{"compound": "Si dangling-bond centre with three Si neighbours near the interface of SiO2 and Si0.75Ge0.25(001) strained to Si", "system": "0.8 Å into the Si0.75Ge0.25 from interface 2, total charge 0, reaction: Si-H + HF → Si-F + H2", "method": "r²SCAN", "remark": "one path at one site in one model; not checked against measurements", "forward barrier [eV]": 1.42, "reverse barrier [eV]": 1.77, "reaction energy (final less initial state) [eV]": -0.35}
{"compound": "TiC(100)-supported Ir_4 cluster (bare support)", "system": "energetically preferred flat adsorption geometry", "method": "r2SCAN+rVV10", "shortest Ir-Ir distance within the cluster [Å]": 2.48, "shortest distance to a surface C atom [Å]": 1.91, "net Bader charge on the cluster [e]": -0.75, "net Hirshfeld spin moment on the cluster [μB]": 2.4, "adhesion energy against the free cluster frozen in this shape (positive if bound) [eV]": 11.49}
{"compound": "a-InGaZnO (In:Ga:Zn = 1:1:2)", "system": "Ga atom (bonded to 5 O; to 4 O without the defect; 2.50 Å from the defect) at interstitial H (charge -1; as a hydroxyl; nearest metals Zn at 2.3 Å, Zn at 2.3 Å, Ga at 2.5 Å, Ga at 2.8 Å and In at 3.0 Å)", "method": "r²SCAN", "remark": "not checked against measurements; a learned potential made the glass; metals trap two of the electrons, and in HSE06 such forms are almost never as stable as charge +1; without the cell's charged background, about 0.2 eV higher per unit of positive charge; with the core hole its sign may differ", "initial-state Ga 1s binding-energy shift (relative to its element's mean in the defect-free film) [eV]": -0.35, "initial-state Ga 1s binding-energy shift (relative to the same atom without the defect) [eV]": -0.34}
{"compound": "gas-phase reaction PMe2(vinyl) → PMe2 + vinyl", "method": "ωB97M(2)//PBE0-D3(BJ)", "remark": "not checked against measurements", "bond dissociation enthalpy at 298 K [kJ/mol]": 353.2}
{"compound": "β-Ga2O3", "space_group": "C2/m, monoclinic", "system": "gallium-site iron (FeGa), octahedral Ga site, neutral, 5 unpaired electrons, averaged over directions", "method": "PBEsol (partly with r2SCAN force constants) + T-matrix and Boltzmann transport", "remark": "the same calculation in r2SCAN missed its lab check; leaves out scattering by the defect's spin or reorientation; the change in the bonds probably reaches beyond the atoms calculated", "lattice thermal conductivity at 300 K (1e17 defects/cm³) [W/(m K)]": 17.0, "lattice thermal conductivity at 300 K (1e18 defects/cm³) [W/(m K)]": 17.0, "lattice thermal conductivity at 300 K (1e19 defects/cm³) [W/(m K)]": 17.0, "lattice thermal conductivity at 300 K (1e20 defects/cm³) [W/(m K)]": 16.8, "lattice thermal conductivity at 300 K (1e21 defects/cm³) [W/(m K)]": 15.7}
{"compound": "ionizing electron–Mg(SiH3)Cl collision producing MgCl + SiH3⁺ + 2e in the gas phase", "method": "PBE0-D3(BJ)//ωB97X-D3(BJ)", "remark": "not checked against measurements", "thermochemical threshold energy at 0 K [eV]": 10.66}
{"compound": "CH3CH2CH2* dissociation to CH3CHCH2* + H* at the (0001) surface of cobalt", "method": "harmonic transition-state theory on optB88-vdW//rev-vdW-DF2", "remark": "the same calculation in rev-vdW-DF2 missed its lab check on barriers", "log10 of the forward rate constant in s⁻¹ (200 °C)": 11.6, "log10 of the forward rate constant in s⁻¹ (300 °C)": 11.9, "log10 of the forward rate constant in s⁻¹ (400 °C)": 12.0, "log10 of the backward rate constant in s⁻¹ (300 °C, per site at unit coverages)": 8.3}
{"compound": "Al at the Σ7 (21-30)[0001] symmetric tilt grain boundary in hcp Ru", "system": "substituting for Ru, 3.28 solute atoms per nm²", "method": "r2SCAN + Landauer transport", "remark": "this method missed its lab check on pure metals' clean boundaries; may not be converged", "specific resistance added to the clean boundary's [fΩ m²]": 0.197, "specific resistance [fΩ m²]": 0.772, "mean electron reflection probability [%]": 53.1, "Landauer conductance per area [×10¹⁵ S/m²]": 0.6871}